{"compound": "TiFe3Co2", "space_group": "Cmmm", "method": "AM05", "remark": "doubtful", "density of states within about 0.2 eV of the Fermi level [states/eV per atom]": 0.796, "spin polarisation near the Fermi level [%]": -39.14, "largest spin moment on one atom [μB]": 2.380}